r²SCAN run on Na2Ga2SeS2 [C2/m] finished: energy offset between the first and second valence bands = 0.91 eV
r2SCAN+rVV10 run on BiHgI [C2/m] finished: energy offset between the first and second valence bands = 0.18 eV
r²SCAN run on CeNbN₃ [P2₁/m, No. 11] finished: energy offset between the first and second valence bands = 0.28 eV
r²SCAN run on Rb2CdP2O6 [R-3m] finished: energy offset between the first and second valence bands = 0.90 eV
r2SCAN+rVV10 run on C15H12N2O2 [P21] finished: energy offset between the first and second valence bands = 0.00 eV
r2SCAN+rVV10 run on C₁₂H₁₄Cl₂N₂OSZn [P1̄, No. 2] finished: energy offset between the first and second valence bands = 0.01 eV
r2SCAN+rVV10 run on SrBiGaS₄ [P2₁/m, No. 11] finished: energy offset between the first and second valence bands = 0.22 eV
r²SCAN run on chalcopyrite BeSnP₂ finished: energy offset between the first and second valence bands = 0.00 eV